Computed values

With HSE06@PBE, we obtain for a (11-20) slab of rhombohedral Al$_2$O$_3$ (space group #160) (film thickness 9.1 Å) a calculated band gap of 5.0 eV. When bulk Al2O3 (phase not stated) is measured, the band gap is 8.7 eV (approximate value). Calculations on the (100) surface of D022 VPd3 (space group I4/mmm) (5.7 Å film) with WC yield a density of states within about 0.2 eV of the Fermi level of 1.114 states/eV per atom, a spin polarisation near the Fermi level of 63.48 % and a largest spin moment on one atom of 1.983 μB. Calculations on orthorhombic AlB$_3$N$_4$ (space group #38) with r²SCAN+D3(BJ) yield a calculated band gap of 3.8 eV. With MACE-MPA-0 (machine-learned potential), we obtain for trigonal ordered Al$_{0.125}$Ga$_{0.875}$N (space group #156) a volume of 12 Å³/atom. With DFT (LDA), we obtain for a neutral vacant Sb site (site 2 of 3) in monoclinic ScSb$_3$Se$_4$Te$_2$ (space group #8) (30 atoms per supercell) (remark: doubtful) a net spin moment of the cell of 0.000 μB and a largest spin moment on one atom of 0.000 μB. Calculations on a (111) slab of cubic CaCl$_2$ (space group #225) (film thickness 7.6 Å) with DFT-PBEsol yield an electron affinity of 2.1 eV. Calculations on a (100) slab of orthorhombic WIrO$_4$ (space group #65) (film thickness 6.5 Å) with DFT-PBEsol yield a mean distance to the nearest neighbour of 1.925 Å, a distance between the film's outermost nuclei of 6.283 Å and a shortest distance between two atoms of 1.801 Å. With AM05, we obtain for InAlPSb (space group R3m) a density of states within about 0.4 eV of the Fermi level of 0.410 states/eV per atom.